We ran DFT (PBEsol) on a film with its surfaces parallel to the (11-20) planes of HfSn (film thickness ~8 Å) and found that its near-Fermi-level density of states (DOS, window half-width ≈ 0.2 eV) is 0.521 states/eV per atom.